GGA-PBE run on Ti2AgCu (P4mm), +1.5% biaxial strain in the (001) plane finished: total DOS at the Fermi energy = 0.619 states/eV per atom, avg. Fermi velocity vF = 3.565 10⁵ m/s, strain energy Es = 2.995 meV/atom, half-trace of the in-plane stress tensor (compression negative) = 1.956 GPa
r²SCAN run on Pt1 S1 Te1 (P-6m2, No. 187) finished: total DOS at the Fermi energy = 0.577 states/eV per atom
GGA-PBE run on B1 In1 P2 (R3m, No. 160), at p = 6 GPa finished: total DOS at the Fermi energy = 0.223 states/eV per atom, avg. Fermi velocity vF = 4.923 10⁵ m/s
GGA-PBEsol run on La2In3Sn2Pb (Pmmm) finished: total DOS at the Fermi energy = 0.590 states/eV per atom
DFT-LDA run on B1 Mn1 N2 (P-6m2, No. 187) finished: total DOS at the Fermi energy = 0.158 states/eV per atom, avg. Fermi velocity vF = 0.824 10⁵ m/s
GGA-PBE run on Ta1 Ti1 (P3m1, No. 156) finished: total DOS at the Fermi energy = 1.487 states/eV per atom
r²SCAN run on Mo1 P1 (P6_3/mmc, No. 194), +3% isotropic strain within the (0001) plane finished: total DOS at the Fermi energy = 0.416 states/eV per atom, avg. Fermi velocity vF = 5.937 10⁵ m/s, strain energy Es = 28.33 meV/atom, half-trace of the in-plane stress tensor (compression negative) = 9.816 GPa
r²SCAN run on Sr2TiNbO6 (P4/mmm) finished: total DOS at the Fermi energy = 0.210 states/eV per atom
GGA-PBEsol run on Ga1 Ge1 In1 Se4 (I-4m2, No. 119), constrained to the GeBiGaSe4 lattice finished: total DOS at the Fermi energy = 0.449 states/eV per atom
GGA-PBE run on C5 Sn3 (P-43m, No. 215) finished: total DOS at the Fermi energy = 0.135 states/eV per atom
rSCAN run on VN (P63/mmc) finished: total DOS at the Fermi energy = 0.548 states/eV per atom, avg. Fermi velocity vF = 2.442 10⁵ m/s, energy difference ΔE vs. the rock salt (B1) structure = -75.33 meV/atom
GGA-PBEsol run on C1 N1 Nb1 Zr1 (P4/mmm, No. 123), at p = 12 GPa finished: total DOS at the Fermi energy = 0.334 states/eV per atom, avg. Fermi velocity vF = 8.202 10⁵ m/s
rVV10 run on O6 Pb1 Ru2 Zr1 (P4/mmm, No. 123) (remark: doubtful) finished: total DOS at the Fermi energy = 0.643 states/eV per atom
GGA-PBE run on Ni1 Sn1 Ti2 (Ama2, No. 40) finished: total DOS at the Fermi energy = 0.906 states/eV per atom
GGA-PBEsol run on Cd2 Si2 Y1 (P-3m1, No. 164), constrained to the YAl2Si2 lattice finished: total DOS at the Fermi energy = 0.333 states/eV per atom
GGA-PBEsol run on N1 Zr1 (Fm-3m, No. 225), at p = 9 GPa finished: total DOS at the Fermi energy = 0.322 states/eV per atom, avg. Fermi velocity vF = 10.50 10⁵ m/s
r²SCAN run on Nb1 Se6 Sr2 Ti1 (P-3m1, No. 164), constrained to the Ba2TiNbSe6 lattice finished: total DOS at the Fermi energy = 0.123 states/eV per atom
DFT-LDA run on Nb1 O6 Pb2 Ti1 (P4/mmm, No. 123) finished: total DOS at the Fermi energy = 0.254 states/eV per atom
r²SCAN run on ordered Zr0.5Ti0.5N (P4/mmm, No. 123) finished: total DOS at the Fermi energy = 0.411 states/eV per atom, avg. Fermi velocity vF = 7.450 10⁵ m/s, Hill shear modulus = 170.9 GPa, Young's modulus E in the Hill approximation = 423.8 GPa, second-order elastic constant C11 = 493.0 GPa, second-order elastic constant C12 = 190.2 GPa
optB88-vdW run on ZrNbC2 (R-3m), +1.5% uniaxial strain along [0001], other dimensions held finished: total DOS at the Fermi energy = 0.348 states/eV per atom, avg. Fermi velocity vF = 6.491 10⁵ m/s
GGA-PBE run on La1 Pt4 Si4 Y1 (P4mm, No. 99) finished: total DOS at the Fermi energy = 0.512 states/eV per atom
GGA-PBEsol run on WReO6 (P4/mmm) finished: total DOS at the Fermi energy = 0.159 states/eV per atom
r²SCAN run on C2 Er1 V1 (R-3m, No. 166), constrained to the ErNbC2 lattice (remark: doubtful: the cell isn't fully relaxed) finished: total DOS at the Fermi energy = 1.724 states/eV per atom, avg. Fermi velocity vF = 1.003 10⁵ m/s, spin polarisation near the Fermi level = -90.38 %, largest on-site spin moment = 2.906 μ_B
revPBE run on C15 HfV2 finished: total DOS at the Fermi energy = 2.730 states/eV per atom